DFT results

We ran hybrid DFT (HSE06) on interstitial Si near the interface of Si4O5N2 on Si(001) (0.3 Å into the amorphous Si4O5N2 from interface 1, bonded to 1 N + 3 Si at charge +2, bonded to 1 O + 2 Si at charge -2) (remark: one site in one model; one charge is only metastable; includes a wider rearrangement of the stack; the defect moves or rebonds away from this site; not converged with the cell's size; this method missed its lab check) and found that its E(+1/0) − E_V, with E_V of amorphous Si4O5N2 is 1.33 eV and its (+1/0) charge transition level below the CBM of amorphous Si4O5N2 is 4.67 eV.